r2SCAN+rVV10 predicts that a single phosphorus atom on a pristine suspended single-layer 1H-WSe2 membrane (remark: bonds of the sheet break open; a trap on the path costs more to leave; the atom probably desorbs more easily than it passes) has a ΔZPE of the barrier for passing through the sheet, from the landing site of 0.03 eV.
r2SCAN+rVV10 predicts that one S atom on free-standing monolayer h-BN with a 21.8° tilt grain boundary of pentagons and heptagons containing B–B bonds (the relaxed defect's two sides differ, and one is called the upper) (remark: bonds of the sheet break open; a lower site may be missing; the atom probably desorbs more easily than it passes) has a zero-point correction to the barrier to pass through the sheet from where it lands (from above) of 0.00 eV.